Calculated properties

crystal  symmetry  system  method  atomic volume [Å³/atom]
MgGeN2  R-3m  (0001) in-plane biaxial strain of +1%  PBEsol  9.6